Simulation summary

1. PtMoS$_{4}$ (Imma): PET-MAD-S 1.6 (machine-learned potential) enthalpy of formation -0.51 eV/atom
2. TiPtSe4 (P2/m): LDA (remark: doubtful: it includes the strain energy of another functional's geometry) enthalpy of formation -0.63 eV/atom
3. WMo$_{2}$CrN$_{4}$ (P$\bar{3}$m1): LDA (remark: doubtful: it includes the strain energy of another functional's geometry) enthalpy of formation -0.76 eV/atom
4. Sn4Ge2SeTe5 (P3m1): SevenNet-0 (machine-learned potential) enthalpy of formation -0.26 eV/atom
5. Co$_{2}$Cu$_{3}$ (R$\bar{3}$m): LAK (remark: doubtful: it includes the strain energy of another functional's geometry) enthalpy of formation 0.13 eV/atom
6. Al2TeSe (R3m): PBE+D3(BJ) enthalpy of formation -0.44 eV/atom
7. ZnAl$_{2}$SnO$_{6}$ (P$\bar{3}$m1): SevenNet-l3i5+D3(BJ) (machine-learned potential) enthalpy of formation -2.17 eV/atom
8. Ta$_{3}$Mo$_{3}$C$_{4}$ (P3m1): LDA (remark: doubtful: it includes the strain energy of another functional's geometry) enthalpy of formation -0.33 eV/atom
9. WMoNi5Ir (Amm2): PET-OMat-S (machine-learned potential) enthalpy of formation -0.10 eV/atom
10. ZrHfSi2 (Pmmn): GGA-PBE enthalpy of formation -0.51 eV/atom
11. Cd$_{2}$SnGeO$_{6}$ (R3): GGA-PBEsol enthalpy of formation -1.48 eV/atom
12. PbSiCO (P3m1): GGA-PBEsol enthalpy of formation 0.20 eV/atom
13. Li$_{2}$MnV$_{3}$O$_{10}$ (Pm): PBE+U enthalpy of formation -2.22 eV/atom
14. InGa2AlO6 (R3): revTPSS (remark: doubtful: it includes the strain energy of another functional's geometry) enthalpy of formation -2.09 eV/atom
15. LiCsBr2 (P4/mmm): AM05 (remark: doubtful: it includes the strain energy of another functional's geometry) enthalpy of formation -1.65 eV/atom
16. Ni$_{2}$SeTe, isolated sheet: optB88-vdW enthalpy of formation 0.03 eV/atom